Simulation summary

Calculations on CrPd4Au3 [I4/mmm] (no spin) with PBEsol yield a volume of 15.0 Å³ per atom.
With PET-OMat-S (machine-learned potential), we obtain for Li2GeTe3 [Imm2] a volume of 31.1 Å³ per atom.
With PBEsol, we obtain for monoclinic Au2Bi2CoCu [C2/m, #12] a volume of 19.2 Å³ per atom.
Calculations on CuS2O7 [P-1] (at 9 GPa) with r2SCAN yield a volume of 11.3 Å³ per atom.